Calculated properties

Task: estimate the r2SCAN meta-GGA result for C1 La1 Rh2 Si2 [I4/mmm, #139] (lattice parameters set to LaRh2Si2N values).
Answer: calculated band gap 0.00 eV

Q: What does HSE06 hybrid DFT give for Cs2LaAgI6 [P-3m1]?
A: The calculated band gap is 3.62 eV.

Task: estimate the PBEsol+DMFT result for AlNb2GaSb2 [P-4m2].
Answer: calculated band gap 0.00 eV

Q: What does HISS+SOC give for Ag1 Ga1 Si5 [P4/mmm, #123] (lattice parameters set to AgGaAl5 values)?
A: The calculated band gap is 0.00 eV.

Task: estimate the HSE06 hybrid DFT result for W4Nb3 [R-3m].
Answer: calculated band gap 0.00 eV

Q: What does DFT (PBEsol) give for Ba1 Sr3 Te4 [P4/mmm, #123]?
A: The calculated band gap is 1.48 eV.

Q: What does HISS give for Au1 Cd5 [P-62m, #189]?
A: The calculated band gap is 0.00 eV.

Q: What does DD-r²SCANH give for Al2 Na2 S1 Se2 Te1 [C2, #5] (lattice parameters set to Ag2Al2STeSe2 values)?
A: The calculated band gap is 4.57 eV.

Q: What does HSE06 hybrid DFT give for Mg1 S6 Sr5 [C2/m, #12] (uniaxially strained by -2.4% along [010])?
A: The calculated band gap is 3.42 eV.

Task: estimate the HSE06 hybrid DFT result for RbNaNb2O6 [Pm] (remark: doubtful: the cell's symmetry or starting geometry may have kept it from a lower structure).
Answer: calculated band gap 2.99 eV

When unstrained Sb (amorphous) is measured, the band gap is 0.1 eV.
Task: estimate the HSE06 hybrid DFT result for rhombohedral Sb ((11-20) in-plane biaxial strain of +0.5%).
Answer: calculated band gap 0.00 eV

Q: What does SCAN give for Ba2 Cd1 O3 [Immm, #71] (lattice parameters set to Sr2CdO3 values)?
A: The calculated band gap is 2.59 eV.